Calculated properties

[WC] CeTiGe(001) slab in I4/mmm, #139, 7.9 Å thin film: total magnetic moment per atom = 0.41 μB/atom
[PBEsol] CaTaN2(10-10) slab in R-3m, #166, 5.4 Å thin film: specific surface energy = 2.19 J/m2
[r2SCAN] TaNbNi(010) slab in Fddd, #70, 8.4 Å thin film: specific surface energy = 2.72 J/m2
[r2SCAN] ZrNb4Mn5 in P4/mmm, #123 (remark: without LO-TO splitting): highest phonon wavenumber at q = 0 (without LO–TO splitting) = 312 cm^-1
[HSE06] W2Mo3S2Se8, Ta_{W} (next to 6 Se) in a sheet, 16.7% Ta doping (remark: doubtful): work function Φ = 5.76 eV
[LDA] Mg5CdS6, film, in (010) orientation,, slab thickness ca. 11 Å, Miller indices {110} referred to the underlying cubic lattice: CBM depth below vacuum = 3.83 eV
[LDA] La2Sb in P4/nmm, neutral Sb vacancy, 24-atom cell: near-Fermi-level density of states (DOS, window half-width ≈ 0.4 eV) = 1.419 states/eV per atom
[PBEsol] chalcopyrite CuGaTe2, Sn_{Ga}, 25% Sn doping, +2% biaxial strain in the (001) plane: lattice parameter a = 6.104 Å, length of lattice vector c = 12.05 Å, mean distance between the dopant and its 4 nearest neighbours = 2.901 Å, ΔV_atom/V_atom = 3.116 %
[HISS] CoPt3Ni2Al5Cd in P1, #1, widely separated impurity pair (remark: not the ground state; doubtful: it includes the strain energy of another functional's geometry): pair interaction energy (negative = attractive) = 0.082 eV
[PBEsol] monoclinic NbTe2 in C2/m, #12, Mg_{Nb} (site 2 of 2), 1 of 9 replaced: near-Fermi-level density of states (DOS, window half-width ≈ 0.4 eV) = 0.522 states/eV per atom
[PBEsol] CoNiAs in Pnma, neutral As-on-Co antisite, 24-atom cell, from the pure elements: defect formation energy = 2.95 eV
[PET-OMAD-S (machine-learned potential)] LuIrSn in P-62m, #189: ΔHf = -0.86 eV/atom